Computed values

| compound | space group | functional | interband part of Im ε(ω) at a photon energy of 0.5 eV | interband part of Im ε(ω) at a photon energy of 0.75 eV | interband part of Im ε(ω) at a photon energy of 1 eV | interband part of Im ε(ω) at a photon energy of 1.25 eV | interband part of Im ε(ω) at a photon energy of 1.5 eV | interband part of Im ε(ω) at a photon energy of 2 eV |
|---|---|---|---|---|---|---|---|---|
| rhombohedral PaOBrCl | R3m | r²SCAN+rVV10 | 13 | 17 | 4.9 | 0.37 | 0.64 | 0.00 |